a-Si3N4 with 4.3 NH2/nm² and 4.3 NH/nm², surface N atom (bonded to 2 H and Si, and to B of the adsorbate; 0.9 Å below the adsorbate-free surface's top heavy atom) beside reacted B2H6 (rearranged), coverage 0.86 per nm² / r²SCAN ΔSCF on r²SCAN+rVV10 geometries (remark: its lab check passed, but had no case like this; one small patch, and a learned potential made the glass; the surface is metastable, as it has a lower form; other products may be lower) / N 1s XPS peak position on a binding-energy scale zeroed at the adsorbate-free surface's vacuum level and calibrated with one measured line 404.04 eV / XPS chemical shift of N 1s from the substrate component 3.02 eV / initial-state term of ΔEB(N 1s) relative to the substrate line 2.24 eV / final-state contribution to the N 1s core-level shift relative to the substrate peak 0.78 eV
clean (111) surface of iridium, N atom (in C6H18N3Si; bonded to 2 C and Si) of reacted SiH(NMe2)3 (split into C6H18N3Si (on Ir) and H (on Ir)), coverage 0.98 per nm² / r²SCAN ΔSCF on r²SCAN+rVV10 geometries (remark: its lab check passed, but had no case like this; other products may be lower; the hole is probably overscreened in this small cell) / N 1s core-electron binding energy (CEBE) from EF on a scale anchored to one measured line 398.47 eV
sandwich of non-crystalline HfO2 between TiN(001) slabs (oxygen content raised by 5.2 atoms per nm²), N atom (bonded to 1 N at 1.34 Å and 3 Ti at 1.95 to 2.03 Å; 2.7 Å from the defect's centre; in the electrode's outer plane) at interstitial O (2.3 Å into the electrode from the electrode's outer plane) in a stack / r²SCAN ΔSCF (remark: atoms' shifts narrowly missed their lab check; one small model of the interface; the stack has a lower, rebuilt form; includes a wider rearrangement of the stack) / BE(N 1s) from the Fermi level after calibration against a single measured line 397.34 eV / N 1s XPS chemical shift from the mean line of the electrode interior in the defect-free stack 0.06 eV
clean (111) surface of rhodium, N atom (bonded to N, and to 2 Rh of the surface) of intact adsorbed N2O, coverage 1.01 per nm² / RPBE ΔSCF on r²SCAN+rVV10 geometries (remark: at best metastable, as a reacted form is lower) / N 1s core-electron binding energy (CEBE) from EF on a scale anchored to one measured line 397.49 eV
hydroxylated monoclinic HfO2(-111), with 2.3 terminal OH and 2.3 bridging OH per nm², N atom (in C6H18HfN3; bonded to 2 C and Hf) of the adsorbed product of the step O-H* + HfCp(NMe2)3 → O-Hf(NMe2)3* + CpH, coverage 0.76 per nm² / HSE06 ΔSCF on r²SCAN+rVV10 geometries (remark: its lab check passed, but had no case like this; the product may have lower forms) / N 1s XPS peak position on a binding-energy scale zeroed at the adsorbate-free surface's vacuum level and calibrated with one measured line 402.75 eV
a-SiO2 (4.1 OH/nm²), N atom (in C4H12N2Sn; bonded to 2 C and Sn) of the adsorbed product of the step O-H* + O-Sn(NMe2)3* → (O)2Sn(NMe2)2* + HNMe2 (earlier: Sn(NMe2)4 binds at O-H and loses NMe2 as HNMe2), coverage 0.69 per nm² / r²SCAN ΔSCF on r²SCAN+rVV10 geometries (remark: its lab check passed, but had no case like this; one small patch, and a learned potential made the glass; the surface is metastable, as it has a lower form; the product may have lower forms) / N 1s XPS peak position on a binding-energy scale zeroed at the adsorbate-free surface's vacuum level and calibrated with one measured line 404.31 eV
a-Al2O3 (7.2 OH/nm²), N atom (bonded to 2 C and Al, and to Al of the surface) of intact adsorbed Al(NMe2)3, coverage 0.90 per nm² / PBEsol ΔSCF on r²SCAN+rVV10 geometries (remark: its lab check passed, but had no case like this; one small patch, and a learned potential made the glass; the surface is metastable, as it has a lower form; at best metastable, as a reacted form is lower; a bond of the surface opens) / N 1s XPS peak position on a binding-energy scale zeroed at the adsorbate-free surface's vacuum level and calibrated with one measured line 403.94 eV
monoclinic ZrO2(010) sandwiched between TiN(001) electrodes, N atom (bonded to 6 Ti at 2.09 to 2.15 Å; 4.2 Å into the electrode from the electrode's outer plane) in a stack / LAK ΔSCF on r²SCAN geometries (remark: atoms' shifts narrowly missed their lab check; one small model of the interface; the stack has a lower, rebuilt form; the stack's own moments are left out) / BE(N 1s) from the Fermi level after calibration against a single measured line 396.95 eV / N 1s CLS vs. mean BE inside the electrode -0.02 eV
clean surface of InGaZnO4 in the amorphous phase, N atom (in C2H8NSi; bonded to 2 C and Si, and to Zn of the surface) of reacted SiH3(NMe2) (split into C2H8NSi (on O and Zn) and H (on Ga)), coverage 0.86 per nm² / r²SCAN ΔSCF on r²SCAN+rVV10 geometries (remark: its lab check passed, but had no case like this; one small patch, and a learned potential made the glass; other products may be lower) / N 1s XPS peak position on a binding-energy scale zeroed at the adsorbate-free surface's vacuum level and calibrated with one measured line 405.52 eV
AlN(0001), with NH2 on three in four of the top Al atoms and NH3 on the rest, surface N atom (bonded to 2 H and Al, and to Hf of the adsorbate; donating 2 H bonds to N; 0.1 Å below the adsorbate-free surface's top heavy atom; one of 3 alike) beside intact adsorbed HfCl4, coverage 1.00 per nm² / r²SCAN ΔSCF on r²SCAN+rVV10 geometries (remark: its lab check passed, but had no case like this; the slab has an unscreened polarization field; the slab's own field lowers the top's lines by roughly 0.55 eV against the substrate's) / N 1s XPS peak position on a binding-energy scale zeroed at the adsorbate-free surface's vacuum level and calibrated with one measured line 401.83 eV / XPS chemical shift of N 1s from the substrate component 1.13 eV / initial-state term of ΔEB(N 1s) relative to the substrate line 0.36 eV
GaN(10-10), with one OH on each top Ga and one H on each top N, surface N atom (bonded to H and 3 Ga; donating an H bond to O; 1.7 Å below the surface's top heavy atom; one of 6 alike) / HSE06 ΔSCF on r²SCAN+rVV10 geometries (remark: its lab check passed, but had no case like this) / vacuum-referenced N 1s core-level binding energy calibrated against one experimental peak 403.21 eV / XPS chemical shift of N 1s from the substrate component 0.88 eV
gaseous diethylamine (HNEt2), N atom (bonded to H and 2 C), isolated molecule / HSE06 ΔSCF on r²SCAN+rVV10 geometries / vacuum-referenced N 1s core-level binding energy calibrated against one experimental peak 404.47 eV / ΔEB(N 1s) relative to N bound to 3 H in NH3(g) -1.05 eV
Si(100)-(2×1) slab with one NH2 at the same end of every dimer in a row and one H at the opposite end, surface N atom (bonded to 2 H and Si, and to Al of the adsorbate; donating an H bond to N; 0.1 Å below the adsorbate-free surface's top heavy atom) beside intact adsorbed AlCl3, coverage 0.85 per nm² / PBEsol ΔSCF on r²SCAN+rVV10 geometries (remark: its lab check passed, but had no case like this) / N 1s XPS peak position on a binding-energy scale zeroed at the adsorbate-free surface's vacuum level and calibrated with one measured line 403.67 eV
clean (0001) surface of ruthenium, N atom (bonded to 2 C and Mo) of intact adsorbed Mo(NMe2)4, coverage 0.99 per nm² / r²SCAN ΔSCF on r²SCAN+rVV10 geometries (remark: its lab check passed, but had no case like this; the hole is probably overscreened in this small cell; a charge-transfer final state, so the main line may lie higher) / N 1s core-electron binding energy (CEBE) from EF on a scale anchored to one measured line 397.76 eV
clean (010) face of orthorhombic NiSi (Pnma, shortest axis b), N atom (bonded to N and O, and to Si of the surface) of intact adsorbed N2O, coverage 0.89 per nm² / RPBE ΔSCF on r²SCAN+rVV10 geometries (remark: its lab check passed, but had no case like this; the thin slab distorts; the surface is metastable, as it has a lower form; at best metastable, as a reacted form is lower; a bond of the surface opens) / N 1s core-electron binding energy (CEBE) from EF on a scale anchored to one measured line 399.55 eV
gaseous trimethyl(pyrrolidino)silane (SiMe3(NC4H8)), N atom (bonded to 2 C and Si), isolated molecule / PBEsol ΔSCF on r²SCAN+rVV10 geometries / vacuum-referenced N 1s core-level binding energy calibrated against one experimental peak 403.50 eV / ΔEB(N 1s) relative to N bound to 3 H in NH3(g) -2.02 eV
bare CoSi2(111), ending in a Si-Co-Si trilayer, N atom (bonded to 2 H and N, and to Si of the surface) of intact adsorbed N2H4, coverage 0.91 per nm² / RPBE ΔSCF on r²SCAN+rVV10 geometries (remark: its lab check passed, but had no case like this) / N 1s core-electron binding energy (CEBE) from EF on a scale anchored to one measured line 401.44 eV
clean (110) surface of tungsten, N atom (in C2H6N; bonded to 2 C, and to 2 W of the surface) of the adsorbed product of the step SiMe3(NMe2) → SiMe3* + NMe2*, coverage 0.88 per nm² / r²SCAN ΔSCF on r²SCAN+rVV10 geometries (remark: its lab check passed, but had no case like this; the product may have lower forms) / N 1s core-electron binding energy (CEBE) from EF on a scale anchored to one measured line 398.62 eV
hydroxylated monoclinic ZrO2(-111), with 4.5 bridging OH per nm², N atom (in C9H17N2O3Zr; bonded to 2 C and Zr, and to Zr of the surface; one of 2 alike) of the adsorbed product of the step O-Zr(C5H5)(NMe2)2* + O3 → O-Zr(NMe2)2(C5H5O3)* (earlier: ZrCp(NMe2)3 binds at O-H and loses NMe2 as HNMe2), coverage 0.75 per nm² / PBEsol ΔSCF on r²SCAN+rVV10 geometries (remark: its lab check passed, but had no case like this; the product may have lower forms) / N 1s XPS peak position on a binding-energy scale zeroed at the adsorbate-free surface's vacuum level and calibrated with one measured line 402.74 eV
hydroxylated (0001) slab of wurtzite ZnO (bridging OH: 5.6 nm⁻²), N atom (in C6H18N3Sn; bonded to 2 C and Sn) of the adsorbed product of the step O-H* + Sn(NMe2)4 → O-Sn(NMe2)3* + HNMe2, coverage 0.92 per nm² / PBEsol ΔSCF on r²SCAN+rVV10 geometries (remark: its lab check passed, but had no case like this; the slab has an unscreened polarization field; the slab's own field lowers the top's lines by roughly 0.2 eV against the substrate's; the product may have lower forms) / N 1s XPS peak position on a binding-energy scale zeroed at the adsorbate-free surface's vacuum level and calibrated with one measured line 401.28 eV
Mo(110) with half a monolayer of O adsorbed at three-fold hollows in a (2×1) pattern, N atom (in C2H6N; bonded to 2 C, and to 2 Mo of the surface) of reacted ZrCp(NMe2)3 (split into C9H17N2Zr (on Mo and O) and C2H6N (on Mo)), coverage 0.89 per nm² / PBEsol ΔSCF on r²SCAN+rVV10 geometries (remark: its lab check passed, but had no case like this; other products may be lower) / N 1s core-electron binding energy (CEBE) from EF on a scale anchored to one measured line 398.50 eV
bare, unpassivated (100) TiN, N atom (in C6H18N3Sn; bonded to 2 C and Sn, and to Ti of the surface; one of 2 alike) of reacted Sn(NMe2)4 (split into C6H18N3Sn (on Ti) and C2H6N (on Ti)), coverage 0.86 per nm² / r²SCAN ΔSCF on r²SCAN+rVV10 geometries (remark: its lab check passed, but had no case like this; other products may be lower; the hole is probably overscreened in this small cell) / N 1s core-electron binding energy (CEBE) from EF on a scale anchored to one measured line 398.85 eV / XPS chemical shift of N 1s from the substrate component 1.64 eV / final-state contribution to the N 1s core-level shift relative to the substrate peak 1.17 eV
bare RuAl(110), N atom (bonded to H and 2 Si) of intact adsorbed SiMe3(NHSiMe3), coverage 1.00 per nm² / r²SCAN ΔSCF on r²SCAN+rVV10 geometries (remark: its lab check passed, but had no case like this; at best metastable, as a reacted form is lower) / N 1s core-electron binding energy (CEBE) from EF on a scale anchored to one measured line 397.78 eV
clean (0001) surface of cobalt, N atom (bonded to 2 C and Si, and to Co of the surface) of intact adsorbed SiMe3(NMe2), coverage 1.19 per nm² / r²SCAN ΔSCF on r²SCAN+rVV10 geometries (remark: its lab check passed, but had no case like this) / N 1s core-electron binding energy (CEBE) from EF on a scale anchored to one measured line 399.12 eV
amorphous Al2O3 between TaN(001) electrodes with 4.8 more O per nm², N atom (bonded to 5 Ta at 2.06 to 2.26 Å; in the electrode's outer plane) in a stack / r²SCAN ΔSCF (remark: atoms' shifts narrowly missed their lab check; one small model of the interface; the stack has a lower, rebuilt form) / BE(N 1s) from the Fermi level after calibration against a single measured line 397.99 eV / N 1s CLS vs. mean BE inside the electrode -0.17 eV
hydrogen-passivated Ge(100)-2×1 surface with a single H on every dimer atom, N atom (in C2H6N; bonded to 2 C, and to Ge of the surface) of the adsorbed product of the step Ge-H* + SiMe3(NMe2) → Ge-NMe2* + SiHMe3, coverage 0.78 per nm² / HSE06 ΔSCF on r²SCAN+rVV10 geometries (remark: the product may have lower forms) / N 1s XPS peak position on a binding-energy scale zeroed at the adsorbate-free surface's vacuum level and calibrated with one measured line 402.43 eV
gaseous N,N'-di-tert-butylacetamidine (HtBu-amd), N atom (bonded to H and 2 C), isolated molecule / HSE06 ΔSCF on r²SCAN+rVV10 geometries / vacuum-referenced N 1s core-level binding energy calibrated against one experimental peak 404.52 eV / ΔEB(N 1s) relative to N bound to 3 H in NH3(g) -1.00 eV